DFT results

| Crystal | Symmetry | Method | Remark | net magnetization [μB/atom] |
|---|---|---|---|---|
| trigonal F6 Ni1 Tc1 | P-31c, #163 | r2SCAN+U | - | 0.1 |
| triclinic Cu7 O8 | P-1, #2 | r2SCAN+rVV10 | - | 0.1 |
| tetragonal B1 Cu2 S4 Y1 | I-42m, #121 | HSE06 | - | 0.0 |
| tetragonal sodium tetratungstate (Na2W4O13) | I-4m2, #119 | r2SCAN+rVV10 | - | 0.0 |
| tetragonal barium erbium niobate (Ba2ErNbO6) | I4/m, #87 | GGA-PBE | 4f moments left out | 0.0 |
| orthorhombic La1 P1 Se1 | Pnma, #62 | GGA-PBE | - | 0.0 |
| orthorhombic Cs1 Fe1 O1 Se1 | Ima2, #46 | r²SCAN | - | 0.0 |
| monoclinic Cl3 Fe1 O1 Pd1 | Cm, #8 | r2SCAN+U+rVV10 | - | 0.0 |
| monoclinic Lu1 O3 Sm1 | Cm, #8 | GGA-PBE | 4f moments left out | 0.0 |
| monoclinic Ag1 Cl6 Fe1 | P21/m, #11 | r2SCAN+U+rVV10 | - | 0.0 |
| PtUN2Br2 | Pmma | r2SCAN+rVV10 | - | 0.0 |
| orthorhombic F8 I1 Rb1 | Amm2, #38 | r²SCAN | - | 0.0 |
| triclinic Cs1 S4 Sb2 | P-1, #2 | r2SCAN+rVV10 | - | 0.0 |
| monoclinic Cu1 Mo2 O8 Sc1 | C2/m, #12 | r²SCAN | - | 0.0 |
| rhombohedral iron triiodide (FeI3) | R-3, #148 | r2SCAN+rVV10 | - | 0.0 |
| tetragonal As2 Mo3 | P4/m, #83 | r²SCAN | - | 0.0 |